DFT-r2SCAN gives NbSn2 (space group I4/mcm) a shear modulus μ of 56 GPa and a Young's modulus E of 143 GPa. r2SCAN+U predicts that triclinic Na4Mn11O24 (space group P1) has a shear modulus μ of 48 GPa and a Young's modulus E of 118 GPa. DFT-r2SCAN predicts that tetragonal Ba4CaPt2In (space group I4/mcm) has a shear modulus μ of 10 GPa and a Young's modulus E of 26 GPa. DFT-r2SCAN gives MgFeRh2 (space group Fm-3m) a shear modulus μ of 82 GPa and a Young's modulus E of 212 GPa. DFT-r2SCAN gives Sc3As2 (space group Pnma) a shear modulus μ of 56 GPa and a Young's modulus E of 139 GPa. DFT-r2SCAN predicts that orthorhombic KGa3O5 (space group Pna2_1) has a shear modulus μ of 33 GPa and a Young's modulus E of 85 GPa. r2SCAN+rVV10 gives chalcopyrite ZnSiP2 (space group I-42d) a shear modulus μ of 60 GPa and a Young's modulus E of 149 GPa. DFT-r2SCAN gives TiVGaC (space group P63mc) a shear modulus μ of 120 GPa and a Young's modulus E of 292 GPa. DFT-r2SCAN predicts that cubic Ir3Pb7 (space group Im-3m) (no spin) has a shear modulus μ of 32.9 GPa and a Young's modulus E of 88.1 GPa. r2SCAN+U predicts that cubic Mg3V2O8 (space group P4_332) has a shear modulus μ of 67 GPa and a Young's modulus E of 169 GPa. DFT-r2SCAN gives tetragonal SrTa2O6 (space group I4/mmm) a shear modulus μ of 124 GPa and a Young's modulus E of 312 GPa. DFT-r2SCAN gives orthorhombic TmRhGe (space group Pnma) a shear modulus μ of 63 GPa and a Young's modulus E of 164 GPa.